Computed values

When monoclinic Ba4BrPSe2 (P2/m) is calculated with r2SCAN + spin-orbit coupling, the energy separation of the spin-split valence bands is 0.00 meV, the valence-band spin-splitting coefficient α is 0.00 eV Å, the spin-orbit-induced spin splitting in the conduction band is 0.00 meV and the conduction band spin splitting parameter αc is 0.00 eV Å. When orthorhombic Ba2BiGeS5 (Cmc21) is calculated with r2SCAN+rVV10, the Ge quadrupolar coupling constant CQ (absolute value) is 36.6 MHz and the highest ν_NQR(Ge) is 6.02 MHz. We ran DFT-r2SCAN on cubic Al20CaTi2 (Fd-3m) and found that its avg. Bader charge (Ca) is 1.27 e, its avg. Bader charge (Ti) is 0.73 e and its avg. Bader charge (Al) is -0.14 e. We ran r2SCAN+rVV10 shifted to the HSE06 gap on monoclinic C9H20N2O4 (P21) and found that its refractive index n for 589 nm light polarised almost normal to the a–b plane is 1.56, its RI at 589 nm (along b) is 1.59 and its n (λ = 589 nm, E at 8° to a) is 1.60.